Task: estimate the PBE result for a nanosheet of tantalum(IV) sulfide (remark: without LO-TO splitting).
Answer: highest Γ-point phonon frequency 364 1/cm